Computed values

defect complex of an oxygen vacancy and an added hydrogen atom near the a-Al2O3/a-SiO2 heterointerface, 0.6 Å into the amorphous Al2O3 from interface 1
functional: DFT (r2SCAN)
remark: one site in one model; the glass itself may hold the carrier; the passivant doesn't stay bonded at the defect; includes a wider rearrangement of the stack; an unsure charge correction; its depth differs with its charge; the same calculation in HSE06 missed its lab check
trap energy E_T − E_V for the +3/+1 transition, with respect to the a-Al2O3 valence band: 0.58 eV